Calculated properties

Calculations on trigonal Mg2 O3 Zn1 (P3m1, no. 156) (P3m1 ordering, 17% unlike pairs) with rigid-ion Morse (force field) yield a volume of 12 Å³ per atom.
Calculations on trigonal Cu2 Ga1 O4 Sc1 (P-3m1, no. 164) with vdW-DF-C09 yield a theoretical band gap of 1.0 eV.
With PW91, we obtain for half-Heusler TiNiGe a bulk modulus of 145 GPa.
Calculations on CuAl5S8 thiospinel with PET-OMat-S+D3(BJ) (machine-learned potential) (remark: without LO-TO splitting) yield a top optical phonon of 464 cm⁻¹.
With HSEsol, we obtain for CdZnV2S7 (C2) a theoretical smallest direct gap of 1.323 eV.
With DFT (PBEsol), we obtain for Na2HgSiO4 (C2221) a theoretical band gap of 1.6 eV.
Calculations on tetragonal O2 S1 (P41212, no. 92) with DFT (PBEsol) yield a static permittivity of 5.
With DFT (PBE), we obtain for orthorhombic Nb1 O8 Ti1 V2 (Cmmm, no. 65) a longest distance from O to its first shell of neighbours of 2.028 Å.
Calculations on ZrNb2RuSi4 (Pm) with PET-OMAD-S (machine-learned potential) yield a volume of 15 Å³ per atom.
Experiment gives Si3N4 (amorphous) at ambient pressure a band gap of 5.0 eV (stoichiometric). With DFT-LDA, we obtain for beta-Si3N4 (4 GPa, relaxed from P63/m) a theoretical band gap of 4.2 eV.
Calculations on orthorhombic Nb1 O5 W1 (Amm2, no. 38) with CHGNet 0.3.0 (machine-learned potential) yield a lowest optical phonon at the zone centre (negative if imaginary) of -88.63 cm⁻¹.
Calculations on VF2 (P42/mnm) (+0.5% biaxial strain in the (001) plane) with DFT (PBE) yield a strain normal to the (001) plane of -0.420 %.
With MACE-MPA-0+D3(BJ) (machine-learned potential), we obtain for monoclinic Ba2 O9 Sr1 Ti3 (Pm, no. 6) ((001) in-plane biaxial strain of -1.2%) an energy relative to the unstrained cell of 2.795 meV/atom and a mean in-plane stress, positive in tension of -2.228 GPa.
Experiment gives unstrained GaP (cubic, F-43m) an electronic permittivity of 9.1. Experiment gives unstrained GaP (sphalerite, F-43m) a refractive index of 3.37. With DFT (r2SCAN), we obtain for 2H-GaP (under +5.4% shear between [0001] and [11-20]) a lowest optical phonon at the zone centre (negative if imaginary) of 81.51 cm⁻¹, a mean electronic relative permittivity of 9.251 and a long-wavelength refractive index (mean over directions) of 3.042.
With DFT (PBEsol), we obtain for Pb2SeSO6 (Pm) (-1% biaxial strain in the (010) plane) a volume of 15 Å³ per atom.
With DFT (r2SCAN), we obtain for Sn2GeTe3 (P-3m1) (+2% biaxial strain in the (11-20) plane) (remark: doubtful) an energy relative to the unstrained cell of 7.427 meV/atom.
Calculations on tetragonal O4 Pa1 Y1 (I41/amd, no. 141) ((001) in-plane biaxial strain of +1.5%) with MACE-MPA-0+D3(BJ) (machine-learned potential) yield a volume of 13 Å³ per atom.
Calculations on trigonal B8 Fe1 W3 (P3m1, no. 156) with SevenNet-l3i5 (machine-learned potential) yield a bulk modulus of 325 GPa.
With SevenNet-l3i5 (machine-learned potential), we obtain for rhombohedral C1 Si1 Ti2 (R-3m, no. 166) ((0001) in-plane biaxial strain of -1.6%) a volume of 13 Å³ per atom.
With PW91, we obtain for tetragonal Li1 Lu1 O2 (I41/amd, no. 141) a volume of 12 Å³ per atom.
With MACE-MPA-0+D3(BJ) (machine-learned potential), we obtain for HfZr2SiO8 (C222) (remark: without LO-TO splitting) a top optical phonon of 813 cm⁻¹.
With DFT (PBEsol), we obtain for trigonal Au1 Cr3 Zn2 (P-3m1, no. 164) a volume of 15 Å³ per atom.
With DFT (PBEsol), we obtain for Ga2NP (P3m1) (+1.5% biaxial strain in the (0001) plane) a strain normal to the (0001) plane of -0.791 %.
With PET-OMat-S (machine-learned potential), we obtain for tetragonal Al2 La1 Lu1 O6 (I-42m, no. 121) ((100) in-plane biaxial strain of -1.2%) an energy relative to the unstrained cell of 4.037 meV/atom and a mean in-plane stress, positive in tension of -5.187 GPa.